Simulation summary

Within r²SCAN, SrPt2Sn2 (space group P21/m) is found to have a product of resistivity and electron mean free path along the least favourable axis of 40.1 ×10⁻¹⁶ Ω m².

Within r²SCAN, CaRhGe3 (space group I4mm) is found to have a modulus of elasticity in shear of 32.9 GPa, a Young's modulus of 88.4 GPa, a Poisson's ratio σ of 0.34, a mass density of 6.21 g/cm3, a bulk modulus B of 92.8 GPa and a universal anisotropy of 0.03.

Within r²SCAN+rVV10, Sr3PdBi3 (space group C2/m) is found to have a Sr-4d N(EF) per eV per Sr atom of 0.28, a Pd-4d N(EF) per eV per Pd atom of 0.30, a Bi-6s N(EF) per eV per Bi atom of 0.029 and a Bi-6p N(EF) per eV per Bi atom of 0.52.

MoRh7 (space group Fm-3m) was studied in r²SCAN, where its Mo-site Vzz equals 0.00 ×10²¹ V/m².

Within r²SCAN, Ag4SnSb (space group P4mm) is found to have a bare plasma frequency ωpl of 6.01 eV, a √⟨v_F²⟩ of 9.94 ×10⁵ m/s, a λ × ρ0 of 13.9 ×10⁻¹⁶ Ω m², a minimum plasma frequency of 5.08 eV, a Drude plasma energy (maximum over directions) of 6.43 eV and a resistivity–mean free path product along the best axis of 12.2 ×10⁻¹⁶ Ω m².

Y5In4Ga (space group P4/mmm) was studied in r²SCAN, where its small-sphere absorption in water over the 400–700 nm range equals 14 μm²/μm³ and its small-sphere absorption in water over the 700–1350 nm range equals 3.9 μm²/μm³.

C32H26N2 (space group P-1) was studied in HSE06, where its calculated smallest valence-to-conduction band separation at the same k-point equals 3.20 eV and its calculated band gap including spin-orbit coupling equals 3.18 eV.

Ho5Ni2Bi (space group I4/mcm) was studied in r²SCAN, where its 450 nm reflectance equals 42 %, its 550 nm reflectance equals 50 %, its 633 nm reflectance equals 53 % and its 650 nm reflectance equals 53 %.

Y2NiGa7 (space group P4mm) was studied in r²SCAN, where its unscreened Drude ħω_p equals 3.50 eV, its smallest principal Drude plasma energy ħω_p equals 2.48 eV, its ħω of the lowest plasmon equals 14.25 eV, its −Re(ε)/Im(ε) at a wavelength of 633 nm equals 0.11, its fraction of incident sunlight absorbed by an opaque specimen equals 36 % and its luminous transmittance of a 10 nm thick film equals 15 %.

Within r²SCAN, Cs3K(NO3)2 (space group P-3m1) is found to have a formation energy from the elements of -1.05 eV per atom.

Within r²SCAN shifted to the HSE06 gap, Na2SrPuF8 (space group I-4m2) is found to have a photon energy at which the direct absorption coefficient reaches 1 μm⁻¹ of 5.98 eV, a calculated offset of the absorption onset above the band gap of 2.06 eV, a photon energy at which the direct absorption coefficient reaches 10 μm⁻¹ of 6.29 eV, an α at 589 nm (direct transitions only) of 0.00 per μm and an ideal solar cell efficiency η (thickness L = 0.5 μm, direct absorption) of 0.0 %.

Within r²SCAN, MgZnAl4 (space group Cmc2_1) is found to have a V/N of 16.6 Å³/atom.